When an O atom (in HO2; bonded to O, and to Si of the surface) of reacted O3 (split into OH (with H from the slab, on Si) and HO2 (with H from the slab, on Si)) on α-cristobalite SiO₂(101) surface carrying 4.9 Si-H per nm² (coverage = 0.61/nm2) is calculated with PBEsol ΔSCF on r2SCAN+rVV10 geometries (remark: not checked against measurements; other products may be lower; less sure, as electrons probably drifted into a level that the hole pulls down), the O 1s binding energy minus that of O bonded to O in gaseous O₃ is -2.89 eV. We ran PBEsol ΔSCF on HSE06 geometries on an O atom (bonded to 2 Si at 1.65 to 1.66 Å with an angle of 142°; 2.1 Å from the defect's centre; 0.1 Å into the Si0.75Ge0.25 from the Si0.75Ge0.25/SiO2 interface at the channel's upper face) at a Si dangling bond (backed by one Ge, one O and one Si) with added F (charge 0; 0.2 Å into the Si0.75Ge0.25 from the Si0.75Ge0.25/SiO2 interface at the channel's upper face) in a stack of HfO₂/SiO₂ on Si₀.₇₅Ge₀.₂₅(001) pseudomorphically strained to Si (remark: atoms' shifts narrowly missed their lab check; one small model of the interface; the alloy is an ordered stand-in; includes this model's interface dipole) and found that its O 1s XPS chemical shift from the mean line inside the amorphous SiO₂ on the top face of the channel in the defect-free stack is -0.83 eV, its initial-state effect on the O 1s core-level shift relative to the mean O 1s line of pristine amorphous SiO₂ on the channel's upper face is 0.22 eV and its relaxation (final-state) component of the O 1s BE shift with respect to the mean line in the undefected amorphous SiO₂ on the channel's upper face is -1.05 eV. We ran r2SCAN ΔSCF on HSE06 geometries on an O atom (bonded to 1 O at 1.45 Å and 2 Zn at 1.99 to 2.04 Å; bonded to the added O; 2.5 Å into the amorphous InGaZnO4 from the interface) at interstitial O (charge 0; 1.7 Å into the amorphous InGaZnO4 from the interface) in a stack of all-amorphous SiO₂-on-InGaZnO₄ stack (remark: atoms' shifts narrowly missed their lab check; one small model of the interface) and found that its O 1s chemical shift relative to the same atom in the absence of the defect is 1.25 eV. When an O atom (bonded to 3 Al at 1.76 to 2.09 Å; 2.2 Å from the defect's centre; 3.4 Å into the amorphous Al2O3 from the interface) at an O vacancy (charge 0; 1.2 Å into the amorphous Al2O3 from the interface) in a stack of all-amorphous Al₂O₃-on-InGa₃Zn₂O₈ stack is calculated with PBEsol ΔSCF on HSE06 geometries (remark: atoms' shifts narrowly missed their lab check; one small model of the interface; includes a wider rearrangement of the stack; atoms move off their sites), the O 1s binding energy shift relative to the average inside the defect-free amorphous Al₂O₃ is -0.87 eV, the initial-state (IS) core-level shift ΔE_IS of O 1s, with the mean binding energy inside the defect-free amorphous Al₂O₃ taken as zero is -0.13 eV and the O 1s binding energy shift arising from final-state effects, relative to the average line inside the amorphous Al₂O₃ in the absence of the defect is -0.74 eV. We ran r2SCAN ΔSCF on r2SCAN+rVV10 geometries on an O atom (bonded to O, and to Ti of the surface; one of 2 alike) of intact adsorbed O2 on NH-terminated TiN(111) (1 ML of NH on the sites of the next N layer) (coverage = 1.08/nm2) (remark: not checked against measurements; an idealized termination; a bond of the surface opens) and found that its shift in O 1s core ionisation energy (binding energy plus adsorbate-free surface work function) relative to oxygen attached to 2 H in H₂O gas is -6.37 eV, its initial-state O 1s binding energy shift (vs. O bound to 2 H in gaseous H₂O, work function of the adsorbate-free surface added) is -1.43 eV and its final-state (FS) term of the O 1s CLS (ref. O bound to 2 H in H₂O gas, adsorbate-free surface WF added) is -4.94 eV. When the Cu–Lu complex (Cuᵢ–Lu_{Hf}) in monoclinic HfO₂ (charge -2, atom: O with 1 Cu at 2.07 Å, 2 Hf at 2.08 to 2.10 Å, 1 Lu at 2.20 Å and 1 O at 2.52 Å, 2.1 Å from the defect) is calculated with PBEsol ΔSCF on r2SCAN geometries (remark: such values missed their lab check; less sure, as charge may have moved towards the hole), the O 1s XPS chemical shift vs. the equivalent site in the defect-free crystal is -0.81 eV and the O 1s XPS chemical shift vs. the mean of all oxygen sites in the defect-free crystal is -1.05 eV. When the Hf–Al complex (Hf_{Y}–Al_{Y}) in cubic O₃Y₂ (space group No. 206) (charge +1, on the Y site with 6 O at 2.25 to 2.33 Å and the Y site with 6 O at 2.28 Å, atom: O with 1 Hf at 2.05 Å and 2 Y at 2.21 to 2.26 Å, 2.0 Å from the defect) is calculated with r2SCAN ΔSCF (remark: such values missed their lab check), the O 1s XPS chemical shift relative to the defect-free host is 0.07 eV, the initial-state term of ΔE_B(O 1s) (defective minus perfect crystal) is 0.11 eV and the core-hole screening component of the oxygen 1s XPS chemical shift vs. the defect-free crystal is -0.04 eV. When an O atom (bonded to 3 Hf at 2.07 to 2.20 Å and 1 In at 2.45 Å; 2.5 Å from the defect's centre; 0.6 Å into the amorphous HfO2 from the interface) at an O vacancy (charge 0; 2.0 Å into the amorphous HfO2 from the interface) in a stack of amorphous HfO2 on amorphous InGa3Zn2O8 is calculated with r2SCAN ΔSCF on HSE06 geometries (remark: atoms' shifts narrowly missed their lab check; one small model of the interface; this charge may be bound only by the small cell), the O 1s binding energy shift relative to the average inside the defect-free amorphous HfO₂ is 0.69 eV.